Ni1 Te2 V1 (P$\bar{3}$m1) by r2SCAN -> calculated density 7.14 g cm⁻³, energy above the lowest-energy combination of other phases 117 meV atom⁻¹, E$_{coh}$ 3.77 eV/atom, D(E$_F$) 0.26 per eV per atom
Ge2 O7 Sm2 (C2/m) by HSE06, without spin-orbit coupling (remark: 4f levels left out) -> calculated energy gap of the photodiode's absorbing layer 5.73 eV
Hg1 Li2 O4 Si1 (Pmn2$_1$) by HSE06 -> magnetic moment per atom 0.0 μB/atom
Ag2 Ge1 Hg1 Te4 (I$\bar{4}$2m), temperature: 300 by Boltzmann equation in r²SCAN+rVV10 -> mean relative phonon linewidth at 300 K (dispersion-corrected r2SCAN) 7.0 %, proportion of κ$_{lat}$ due to interband phonon tunnelling at 300 K (r2SCAN with vdW interactions) 18.62 %